Si(100)-(2×1), with one OH and one H on each dimer, and every OH on the same side of the row, after replacing 2.5 OH per nm² by Cl, 1.18 nm² cell; HSE06//r2SCAN+rVV10 (remark: r2SCAN+rVV10 missed its lab check on level shifts); shift of the vacuum level from the unmodified surface (against the potential deep in the slab) 0.76 eV
amorphous HfO₂ with F (rearranged, 5.0 O replaced per nm², 2 F added per O removed), 1.20 nm^2 surface supercell; rev-vdW-DF2//r2SCAN+rVV10 (remark: a rebuilt layer, which a real surface needn't reach; one patch of a glass that a learned potential made); shift of the vacuum level from the unmodified surface (against the potential deep in the slab) 0.69 eV
α-cristobalite SiO₂(101) precovered with 4.9 F/nm², with 1.8 O/nm² each then replaced by 2 F, 1.63 nm^2 surface supercell; HSE06//r2SCAN+rVV10; shift of the vacuum level from the unmodified surface (against the potential deep in the slab) 0.07 eV
AlN(10-10), with one NH2 on each top Al and one H on each top N, after adsorbing 2.2 HF per nm², 0.93 nm² cell; rev-vdW-DF2//r2SCAN+rVV10; shift of the vacuum level from the unmodified surface (against the potential deep in the slab) 0.23 eV
reconstructed clean β-Si₃N₄(0001) surface after replacement of 2.0 N atoms per nm² with 3 Cl each, 1.50 nm^2 surface supercell; RPBE//r2SCAN+rVV10 (remark: a rebuilt layer, which a real surface needn't reach); shift of the vacuum level from the unmodified surface (against the potential deep in the slab) 0.38 eV
a rearranged form of amorphous Al2O3 with F, after adsorbing 5.4 HF per nm², 1.11 nm² cell; HSE06//r2SCAN+rVV10 (remark: a rebuilt layer, which a real surface needn't reach; one patch of a glass that a learned potential made); shift of the vacuum level from the unmodified surface (against the potential deep in the slab) -0.81 eV